First-principles data

formula & symmetry & case & functional & remark & result \\
\hline
WPb2TeO8 & I-4 & - & SevenNet-0 (machine-learned potential) & without LO-TO splitting & highest optical phonon frequency at Γ 848 cm-1 \\
chromium ferrite & Imma & - & MACE-MPA-0 (machine-learned potential) & - & bulk modulus B0 156 GPa \\
Bi2Sb2SeTe5 & - & 2D sheet, +3% uniaxial strain along a shortest lattice vector & PBE+D3(BJ) & - & CBM depth below vacuum 4.60 eV \\
rutile germanium oxide & - & +4.5% shear strain between [110] and [001] & GGA-PBE & - & directionally averaged hole effective mass (harmonic mean) 1.346 m_0; strain energy 8.009 meV per atom; shear stress 5.845 GPa \\
SnGe4Si & C2 & - & GGA-PBEsol & - & lattice parameter a 8.490 Å; lattice constant b 8.506 Å; lattice parameter c 7.133 Å; ρ_calc 5.639 g cm⁻³; average nearest-neighbor distance ⟨dNN⟩ 2.478 Å; interaxial angle β in the conventional cell 90.24 ° \\
InScO3 & R3c & at 5 GPa & GGA-PBEsol & - & ΔV/V -2.703 % \\
SnGeO4 & - & 2D sheet & PBE+D3(BJ) & - & IP 8.59 eV \\
Al3GaCdZnO8 & R3m & +1.5% biaxial strain in the (0001) plane & r²SCAN & without LO-TO splitting & highest optical phonon frequency at Γ 801 cm-1 \\
rock-salt tin antimonide & Fm-3m & +3% biaxial strain in the (001) plane, other dimensions held & PET-OMAD-S (machine-learned potential) & - & strain energy 20.08 meV per atom; ⟨σ∥⟩ (tension positive) 3.534 GPa \\
Al4Se3S & P3m1 & -3% biaxial strain in the (0001) plane & revPBE+D3(BJ) & - & directionally averaged hole effective mass (harmonic mean) 0.446 m_0; strain energy 17.56 meV per atom; ⟨σ∥⟩ (tension positive) -4.106 GPa \\
ZrHfGe2O8 & P2 & - & r²SCAN & - & directionally averaged hole effective mass (harmonic mean) 1.663 m_0 \\
barium tin titanium oxide Ba2SnTiO6 & P4/mmm & -1% biaxial strain in the (110) plane & rigid-ion Morse (force field) & - & strain energy 2.810 meV per atom; ⟨σ∥⟩ (tension positive) -3.399 GPa \\